[DD-PBE0 on HSE06 geometries] cubic Y₂O₃ [Ia-3, no. 206], N_O center, charge 0, spin 1/2, about C1 symmetry, nucleus: Y with 5 O at 2.26 to 2.32 Å and 1 N at 2.29 Å, 2.29 Å from the atom with the most spin (remark: the isotropic part lacks core polarization): ⁸⁹Y Fermi contact coupling a_iso = 8.19 MHz, ⁸⁹Y dipolar hyperfine coupling constant T (A∥ = A_iso + 2T) = -0.22 MHz